- K2Fe(PO4)2 (P-3, no. 147): r2SCAN+U shifted to the HSE06 gap no(589 nm) 1.70, index of refraction along c at a wavelength of 589 nm 2.41
- Ti4CSb2 (Pbam, no. 55): r2SCAN avg. Im ε_inter for λ from 800 to 2500 nm 28
- germanium(oP32): r2SCAN average net Bader charge per Ge atom 0.00 e
- ThIr2 (Fd-3m, no. 227): r2SCAN unscreened intraband plasma energy 4.12 eV, lowest bulk plasmon energy 14.41 eV, fraction of incident sunlight absorbed by an opaque specimen 40 %, visible light transmittance of a 10 nm film 13 %, avg. Im ε_inter for λ from 800 to 2500 nm 40
- Ba2RhPaO6 (Fm-3m): r2SCAN CB1–CB2 separation 0.00 eV, valence-band hole effective mass 1.8 m₀, mh* (DOS) 9.7 m₀, effective density of states at the valence band edge at 300 K 7.6e+20 cm^-3, energy offset between the first and second valence bands 0.00 eV
- SrCo2F6 (P-31m, no. 162): r2SCAN+U average net Bader charge per Sr atom 1.75 e, average net Bader charge per Co atom 1.54 e, average net Bader charge per F atom -0.81 e
- Rh5AuIn4 (P4/mmm, no. 123): r2SCAN incompressibility 175 GPa
- Sc4SiN3 (P63/mmc, no. 194): r2SCAN mean Bader atomic volume of scandium 9.4 Å3, mean Bader atomic volume of silicon 25.4 Å3, mean Bader atomic volume of nitrogen 14.2 Å3